Calculated properties

the aqueous cleavage of the Zr-O bond of ZrF3-OZr(OH)3 (a cluster model of ZrO2) by H3PO4, 3 further explicit waters, etchant at 1 mol/L, a path on which the metal first binds the new group by PBE0-D3(BJ)/SMD//B3LYP-D4 (remark: this method missed its lab check; includes the metal's uptake of water; the metal may hold too few waters; forms with a further bridge, which can be much lower, were left out) -> Gibbs energy ΔG of the post-reactive complex relative to the reactants at infinite separation (25 °C) -85.0 kJ mol⁻¹
splitting of the Si–N linkage of Si(NH2)F2-NHSiH3 (a molecular model of silicon nitride) by a pair of HF molecules in aqueous media, microsolvated by 3 additional H2O, c(preassociated etchant) = 1 mol/L, associative path by r2SCAN-D4/SMD//B3LYP-D4 (remark: this method missed its lab check) -> Gibbs energy ΔG of the post-reactive complex relative to the reactants at infinite separation (25 °C) -125.6 kJ mol⁻¹
the aqueous oxidation of the Si-P bond of SiH2(OH)-PH2 (a cluster model of phosphorus-doped silicon) by H2SO5, 3 further explicit waters, etchant at 1 mol/L, its parts already together, multistep oxidation by LC-ωPBE-D3(BJ)/SMD//B3LYP-D4 (remark: this method missed its lab check) -> Gibbs energy ΔG of the post-reactive complex relative to the reactants at infinite separation (25 °C) -424.5 kJ mol⁻¹
the aqueous cleavage of the In-O bond of InF2(H2O)-OIn(OH)2(H2O) (a cluster model of In2O3) by HF with H3O⁺, 3 further explicit waters, etchant at 1 mol/L, its parts already together, a path on which the metal first binds the new group by r2SCAN-D4/SMD//B3LYP-D4 (remark: this method missed its lab check; includes the metal's uptake of water; the metal may hold too few waters; forms with a further bridge, which can be much lower, were left out) -> Gibbs energy ΔG of the post-reactive complex relative to the reactants at infinite separation (25 °C) -137.0 kJ mol⁻¹
cleavage of the Si-O bond in the hydrogen silsesquioxane model cluster SiH2(OSiH3)-OSiH3 by aqueous H3PO4, 3 additional explicit H₂O, etchant at 1 mol L⁻¹, associative reaction path by ωB97M-V/SMD//B3LYP-D4 (remark: this method missed its lab check) -> Gibbs energy ΔG of the post-reactive complex relative to the reactants at infinite separation (25 °C) 30.2 kJ mol⁻¹
aqueous-phase scission of the silicon–germanium bond in Si(OH)3-Ge(SiH3)3 (a molecular model for SiGe) by the F⁻ ion, 3 additional explicit H₂O, etchant at 1 mol L⁻¹, associative reaction path by r2SCAN-D4/SMD//B3LYP-D4 (remark: this method missed its lab check) -> Gibbs energy ΔG of the post-reactive complex relative to the reactants at infinite separation (25 °C) -57.2 kJ mol⁻¹
Si(OSiH3)3-OSiH3 + 2 HF reaction (aqueous, Si-O cleavage, SiO2 cluster model), microsolvated by 3 additional H2O, c(preassociated etchant) = 1 mol/L, associative path by PBE0-D3(BJ)/SMD//B3LYP-D4 (remark: this method missed its lab check) -> Gibbs energy ΔG of the post-reactive complex relative to the reactants at infinite separation (25 °C) 35.5 kJ mol⁻¹
aqueous hydrolysis of the silicon–nitrogen bond by H2O in silicon nitride modeled as the SiF3-NHSi(OH)3 cluster, microsolvated by 3 additional waters, in pure water, associative channel by r2SCAN-D4/SMD//B3LYP-D4 (remark: this method missed its lab check) -> Gibbs energy ΔG of the post-reactive complex relative to the reactants at infinite separation (25 °C) -62.3 kJ mol⁻¹
the aqueous cleavage of the Si-O bond of Si(NH2)2(OH)-OSiH3 (a cluster model of silicon oxynitride) by water (helped by NH3), 3 further explicit waters, etchant at 1 mol/L, associative path by LC-ωPBE-D3(BJ)/SMD//B3LYP-D4 (remark: this method missed its lab check) -> Gibbs energy ΔG of the post-reactive complex relative to the reactants at infinite separation (25 °C) 33.4 kJ mol⁻¹
aqueous cleavage of the Sn-O bond of Sn(OH)3-OSn(OH)2CH3 (a cluster model of a tin-oxo resist) by water, pure-water hydrolysis, 3 explicit water molecules added by ωB97M-V/C-PCM//B3LYP-D4 (remark: this method missed its lab check; includes the metal's uptake of water; the metal may hold too few waters; forms with a further bridge, which can be much lower, were left out) -> Gibbs energy ΔG of the post-reactive complex relative to the reactants at infinite separation (25 °C) -42.5 kJ mol⁻¹
breaking of the W-O bond in a cluster model of WO3, WO2(OH)-OWO2OH, on reaction with H2PO4⁻ in the aqueous phase, 3 added explicit waters, c(etchant) = 1 mol/L, via initial addition of the new group to the metal by ωB97M-V/C-PCM//B3LYP-D4 (remark: this method missed its lab check; includes the metal's uptake of water; the metal may hold too few waters; forms with a further bridge, which can be much lower, were left out) -> Gibbs energy ΔG of the post-reactive complex relative to the reactants at infinite separation (25 °C) -92.3 kJ mol⁻¹
the aqueous cleavage of the Ga-O bond of Ga(OH)F(H2O)-OGa(OH)2(H2O) (a cluster model of Ga2O3) by HF with H3O⁺, 3 further explicit waters, etchant at 1 mol/L, its parts already together, a path on which the metal first binds the new group by ωB97M-V/SMD//B3LYP-D4 (remark: this method missed its lab check; includes the metal's uptake of water; the metal may hold too few waters; forms with a further bridge, which can be much lower, were left out) -> Gibbs energy ΔG of the post-reactive complex relative to the reactants at infinite separation (25 °C) -64.2 kJ mol⁻¹
NH3-mediated hydrolytic Ge–Ge scission of Ge(OH)3-GeH3, a cluster model for germanium, in water, 3 additional explicit H₂O, etchant at 1 mol L⁻¹, associative reaction path by r2SCAN-D4/SMD//B3LYP-D4 (remark: this method missed its lab check) -> Gibbs energy ΔG of the post-reactive complex relative to the reactants at infinite separation (25 °C) 22.8 kJ mol⁻¹
the aqueous cleavage of the Si-O bond of Si(OSiH3)F2-OSiH3 (a cluster model of SiO2) by HF2⁻, 1 further explicit water, etchant at 1 mol/L, associative path by r2SCAN-D4/SMD//B3LYP-D4 (remark: this method missed its lab check; with so few waters the separated reactants lie too high, so the etchant seems too reactive) -> Gibbs energy ΔG of the post-reactive complex relative to the reactants at infinite separation (25 °C) -15.0 kJ mol⁻¹